First-principles data

Compound; Case; Functional; Remark; Ionization energy [eV]
GeSb2Se4; sheet; r2SCAN meta-GGA; doubtful; 4.9
GaS; nanosheet, lattice parameters set to GaSe values; GGA-PBE; -; 6.0
Pt2SSe3; nanosheet, +2.4% in-plane biaxial strain; GGA-PBEsol; doubtful; 5.9
ZrSnS4; sheet; r2SCAN meta-GGA; -; 6.9
S3Se3W2Zr; nanosheet; GGA-PBEsol; doubtful; 5.7
MgO8Sn6Zn; nanosheet, +4% in-plane biaxial strain; r2SCAN meta-GGA; doubtful; 4.9
SeSn; nanosheet, lattice parameters set to GeSe values; HSE06 hybrid DFT; -; 4.4
ZrMoS4; sheet, +3.6% biaxial strain in its plane; GGA-PBE; -; 6.3
Ge2SSe; nanosheet; HSE06 hybrid DFT; -; 4.4
BiCl4Na; nanosheet; DFT-LDA; -; 7.7
GaInTe2; nanosheet; MS2; doubtful; 5.5
W3S4Se2; sheet, +1.5% uniaxial strain along a shortest lattice vector; GGA-PBE; doubtful; 5.2
SnS; sheet, on the lattice of SnSe; r2SCAN meta-GGA; -; 5.2
InScSe3; nanosheet; DFT-LDA; doubtful; 6.1
WSeTe; sheet, -1.2% biaxial strain in its plane; PBEsol+SOC; -; 4.6
PbSe; nanosheet, +1.2% in-plane biaxial strain; HSE06@PBE; -; 4.8